crystal, symmetry, method, density [g/cm3], decomposition energy (negative if stable) [meV/atom], E_coh per atom [eV per atom], observed
double perovskite Ba2CaTeO6, -, r²SCAN, 6.01, -93, 5.18, "density = 6.04 g/cm³ (perovskite-type, X-ray density)"
YSF (yttrium fluorosulfide), #194, r2SCAN+rVV10, 3.96, 69, 6.10, "density = 3.93 g/cm³ (hexagonal β, 293 K, directly measured, not X-ray, direct density measurement)"